First-principles data

At the optB88-vdW level, orthorhombic AsFeO₂S (#25) (remark: doubtful: it includes the strain energy of another functional's geometry) shows a formation energy of -0.60 eV/atom.